DFT results

A hydrogen interstitial complexed with an iron interstitial in diamond cubic Si (space group Fd-3m) (charge +2, spin 3/2, about Cs symmetry, nucleus: Si with 4 Si at 2.34 to 2.36 Å, 4.54 Å from the atom with the most spin) was studied in hybrid DFT (HSE06) (remark: the isotropic part lacks core polarization), where its ²⁹Si isotropic hyperfine coupling constant equals -2.57 MHz and its ²⁹Si anisotropic hyperfine parameter b (with A∥ = a + 2b) equals -0.58 MHz.